the reaction MoCl4* → MoCl3* + Cl* on Mo(110) precovered with 3.6 C2H5 per nm², 1.12 nm² cell
functional: r²SCAN+rVV10//rev-vdW-DF2
remark: the same calculation in rev-vdW-DF2 missed its lab check on clean surfaces' barriers; further bonds break past the saddle
E$_{TS}$ − E(gas-phase reactant): -4.59 eV
transition-state energy relative to that on the clean surface, both referenced to the gas phase: 1.14 eV